First-principles data

a-InGaZnO4 at a low density of 4.75 g/cm³, Zn atom (bonded to 4 O; 2.60 Å from the defect) at interstitial H (charge +1; as a hydroxyl; nearest metals Zn at 2.6 Å, Zn at 2.6 Å and In at 3.1 Å)
functional: HSE06 on r²SCAN geometries
remark: such values missed their lab check; a learned potential made the glass; the sign means little, as η is near 1
zinc-67 quadrupolar coupling C_Q: -15.5 MHz